{"formula": "YNiC", "sg": "P4_2/mmc, No. 131", "xc": "r2SCAN", "incompressibility [GPa]": 144}
{"formula": "LiAgO", "sg": "I4/mmm, No. 139", "xc": "derived from r2SCAN and from the RPA on the volume (on r2SCAN's orbitals)", "relative contraction on going to the RPA [%]": -0.2}